formula, symmetry, system, method, remark, result
monoclinic niobium nickel arsenide (Nb2NiAs), "P21/m, no. 11", "(010)-oriented surface, 5.4 Å thick film", PBEsol+DMFT, -, largest paramagnetic-state d-shell local moment at long times 0.193 μB; highest instantaneous on-site magnetic moment of the d electrons 1.800 μB; mass enhancement factor 1.212
tetragonal intermetallic ZrVPt6, "P4/mmm, no. 123", "neutral Pt vacancy defect (next to 8 Pt, 2 V and 2 Zr), 32-atom simulation cell", PBEsol+DMFT, -, largest paramagnetic-state d-shell local moment at long times 1.650 μB; highest instantaneous on-site magnetic moment of the d electrons 2.342 μB
orthorhombic manganese hafnium tungsten oxide (Mn2HfWO8), "Cmmm, no. 65", -, PBEsol+DMFT, not the ground state, largest paramagnetic-state d-shell local moment at long times 3.897 μB; highest instantaneous on-site magnetic moment of the d electrons 3.975 μB
TaWV2S8, Pmm2, -, PBEsol+DMFT, -, largest paramagnetic-state d-shell local moment at long times 0.866 μB; highest instantaneous on-site magnetic moment of the d electrons 1.940 μB
tetragonal intermetallic Ti3VCo4, "P4/mmm, no. 123", -, PBEsol+DMFT, -, largest paramagnetic-state d-shell local moment at long times 0.590 μB; highest instantaneous on-site magnetic moment of the d electrons 1.989 μB; mass enhancement factor 1.764
Co2Pd2Ni, R3m, "(11-20) surface, 3.9 Å film", PBEsol+DMFT, -, largest paramagnetic-state d-shell local moment at long times 1.705 μB; highest instantaneous on-site magnetic moment of the d electrons 1.939 μB; mass enhancement factor 4.040
trigonal TiMo3C2N2, "P3m1, no. 156", "neutral Ti-on-Mo antisite (site 1 of 3), 32-atom simulation cell", PBEsol+DMFT, -, largest paramagnetic-state d-shell local moment at long times 0.191 μB; highest instantaneous on-site magnetic moment of the d electrons 1.729 μB
tetragonal strontium manganese carbide (SrMn2C2), "I4/mmm, no. 139", -, PBEsol+DMFT, -, largest paramagnetic-state d-shell local moment at long times 0.987 μB; highest instantaneous on-site magnetic moment of the d electrons 2.126 μB; mass enhancement factor 2.072
cubic Co21B6Sn2, "Fm-3m, no. 225", "Pt at the Co position (12-fold site), substitution level 1/21", PBEsol+DMFT, -, largest paramagnetic-state d-shell local moment at long times 0.492 μB; highest instantaneous on-site magnetic moment of the d electrons 1.513 μB
hexagonal barium palladium oxide (BaPdO3), "P63mc, no. 186", -, PBEsol+DMFT, -, largest paramagnetic-state d-shell local moment at long times 0.043 μB; highest instantaneous on-site magnetic moment of the d electrons 1.110 μB
hexagonal intermetallic Rh3Co7, "P-6m2, no. 187", "Zn at the Co position (site 3 of 4), 14.3% Zn doping", PBEsol+DMFT, -, largest paramagnetic-state d-shell local moment at long times 0.934 μB; highest instantaneous on-site magnetic moment of the d electrons 1.681 μB
trigonal Ta2MoSi2C5, "P3m1, no. 156", -, PBEsol+DMFT, -, largest paramagnetic-state d-shell local moment at long times 0.244 μB; highest instantaneous on-site magnetic moment of the d electrons 1.750 μB
L12 VPt3, -, "Al at the Pt position, substitution level 1/24", PBEsol+DMFT, -, largest paramagnetic-state d-shell local moment at long times 1.618 μB; highest instantaneous on-site magnetic moment of the d electrons 2.337 μB
Fe3Ir, R-3m, "Au substituting for Ir, 1 in 8", PBEsol+DMFT, -, largest paramagnetic-state d-shell local moment at long times 2.280 μB; highest instantaneous on-site magnetic moment of the d electrons 2.613 μB
CoAg2Cu, P3m1, "Cd substituting for Cu (next to 3 Ag, 3 Co and 6 Cu), 16.7% Cd", PBEsol+DMFT, -, largest paramagnetic-state d-shell local moment at long times 1.711 μB; highest instantaneous on-site magnetic moment of the d electrons 1.898 μB
triclinic NaLiMnI3Br, "P1, no. 1", -, PBEsol+DMFT, -, largest paramagnetic-state d-shell local moment at long times 4.859 μB; highest instantaneous on-site magnetic moment of the d electrons 4.874 μB
monoclinic Pt2Sn2MoWS12, "C2, no. 5", -, PBEsol+DMFT, -, largest paramagnetic-state d-shell local moment at long times 0.342 μB; highest instantaneous on-site magnetic moment of the d electrons 1.905 μB
rhombohedral yttrium nickel zinc oxide (Y2NiZnO6), "R-3, no. 148", "Al at the Zn position, substitution level 1/4", PBEsol+DMFT, -, largest paramagnetic-state d-shell local moment at long times 0.374 μB; highest instantaneous on-site magnetic moment of the d electrons 1.221 μB
hexagonal iron cobalt silicide (FeCoSi), "P-62m, no. 189", -, PBEsol+DMFT, -, largest paramagnetic-state d-shell local moment at long times 1.697 μB; highest instantaneous on-site magnetic moment of the d electrons 2.215 μB
AgCo3IrAl3, P4mm, -, PBEsol+DMFT, -, largest paramagnetic-state d-shell local moment at long times 1.133 μB; highest instantaneous on-site magnetic moment of the d electrons 1.695 μB; mass enhancement factor 2.726
Ti2WMoC3, P1, "Ta substituting for Mo, 1 in 4", PBEsol+DMFT, -, largest paramagnetic-state d-shell local moment at long times 0.108 μB; highest instantaneous on-site magnetic moment of the d electrons 1.739 μB
monoclinic intermetallic Fe2Co2Al7(010) surface, "C2/m, no. 12", 3.7 Å thick film, PBEsol+DMFT, -, largest paramagnetic-state d-shell local moment at long times 0.814 μB; highest instantaneous on-site magnetic moment of the d electrons 1.841 μB; mass enhancement factor 2.011
hexagonal CrMo2CN2, "P-6m2, no. 187", -, PBEsol+DMFT, -, largest paramagnetic-state d-shell local moment at long times 0.843 μB; highest instantaneous on-site magnetic moment of the d electrons 2.102 μB; mass enhancement factor 1.578
hexagonal Ni3N, -, "S at the N position, 16.7% S doping", PBEsol+DMFT, -, largest paramagnetic-state d-shell local moment at long times 0.097 μB; highest instantaneous on-site magnetic moment of the d electrons 1.073 μB